First-principles data

ordered InP0.5Sb0.5 (P-4m2, No. 115), [100]–[001] shear strain: +2.4% by DFT-PBEsol → E_strain 1.614 meV/atom, stress in shear 0.735 GPa